Computed values

trigonal RbLiHgF₆ (P312) was studied in GGA-PBEsol, where its frequency of the lowest Γ-point optical mode (negative values denote imaginary frequencies) equals -105.2 cm^-1. Within GGA-PBEsol, trigonal CaAgCl₃ (P3̄1m) is found to have an atomic volume of 25.6 Å3/atom. orthorhombic MnInAl (Pmmm) was studied in DFT-LDA, where its mean density of states in a window of roughly ±0.4 eV centred on EF equals 0.672 states/eV per atom and its highest spin moment of any atom equals 1.595 μB. monoclinic Ag₅H₃F₂ (C2/m) was studied in GGA-PBEsol, where its frequency of the lowest Γ-point optical mode (negative values denote imaginary frequencies) equals 31.80 cm^-1. Within HSE, tetragonal BaTa₂O₆ (P4/mmm) (on the lattice of SrTa2O6) is found to have a frequency of the lowest Γ-point optical mode (negative values denote imaginary frequencies) of 68.64 cm^-1. Within GGA-PBEsol, tetragonal HfRu₂As₂ (I4/mmm) is found to have a formation enthalpy of -0.35 eV atom⁻¹. Hf2ZrIr6Pt3 (C2/m) (-0.75% biaxial strain in the (001) plane) was studied in GGA-PBEsol, where its atomic volume equals 15.1 Å3/atom. cubic RbVN₂ (Fd3̄m) was studied in rev-vdW-DF2, where its atomic volume equals 17.8 Å3/atom. tetragonal Rh₂PtIn (I4/mmm) was studied in PET-MAD-S 1.6 (machine-learned potential), where its elastic modulus C44 equals 103.8 GPa, its Poisson's ratio from the Hill-averaged bulk and shear moduli equals 0.344, its longitudinal sound velocity vl (polycrystalline) equals 4.633 km/s, its transverse elastic wave velocity in the polycrystal equals 2.259 km/s and its Debye temperature derived from elastic moduli equals 303.4 K. monoclinic SrCaBi₄O₈ (Cm) (+2.4% biaxial strain in the (100) plane, other dimensions held) was studied in MGGAC, where its computed Eg^dir equals 3.533 eV. Within BEEF-vdW, hexagonal Si₃As₄ (P6₃/m) is found to have an atomic volume of 25.8 Å3/atom. Within DFT-LDA, tetragonal TaRu₃Si₂ (P4/mmm) is found to have a mean density of states in a window of roughly ±0.2 eV centred on EF of 0.562 states/eV per atom. Within r²SCAN, orthorhombic HfPdGeSi (Pmn2₁) is found to have a mean density of states in a window of roughly ±0.2 eV centred on EF of 0.356 states/eV per atom, a Voigt–Reuss–Hill shear modulus of 45.73 GPa, a Young's modulus E in the Hill approximation of 122.8 GPa, a Poisson's ratio from the Hill-averaged bulk and shear moduli of 0.343, a longitudinal sound velocity vl (polycrystalline) of 4.556 km/s and a transverse elastic wave velocity in the polycrystal of 2.226 km/s. triclinic In₅GaAs₃PSb₂ (P1) (-1.2% biaxial strain in the (010) plane) was studied in PET-MAD-S 1.6 (machine-learned potential), where its atomic volume equals 28.6 Å3/atom. cubic Y₆LuScO₂ (Fm3̄m) was studied in GGA-PBEsol, where its formation enthalpy equals -1.17 eV atom⁻¹. orthorhombic HgSnSe (Cmme) was studied in r²SCAN+SOC, where its mean density of states in a window of roughly ±0.2 eV centred on EF equals 0.126 states/eV per atom.